Calculated properties

1. anatase titanium dioxide (space group I4_1/amd), Ni on the Ti site (NiTi), μ_tot(q = 0) = 0 μB, μ_tot(q = -1) = 1 μB: r2SCAN meta-GGA (remark: the same atoms are lower as another defect; the host also self-traps holes; such energies were too low in their lab check) classical (Franck-Condon) emission energy for radiative hole capture at charge -1 0.23 eV, vertical valence-band-to-defect transition energy, initial charge 0 1.76 eV
2. Si-H bond oxidation by H2O2 in aqueous solution (Si cluster model SiH(SiH3)2-H), extra explicit H2O: 2, etchant: 1 mol/L, reaction type: multistep oxidation: DLPNO-CCSD(T)/CBS//B3LYP-D4 plus ωB97M-V/SMD solvation (remark: this method missed its lab check) free energy of the pre-reaction complex with respect to the isolated reactants at 25 °C 31.1 kJ mol⁻¹, Gibbs free energy of the first transition state (Si-O bond formation) relative to the separated reactants at 25 °C 128.5 kJ mol⁻¹, G_rel of the intermediate (adduct, 25 °C, separated reactants as reference) 123.7 kJ mol⁻¹, ΔG(isolated reactants → TS2) at 25 °C (H-O forms while Si-H and O-O break in TS2) 144.2 kJ mol⁻¹, Gibbs energy ΔG of the post-reactive complex relative to the reactants at infinite separation (25 °C) -398.1 kJ mol⁻¹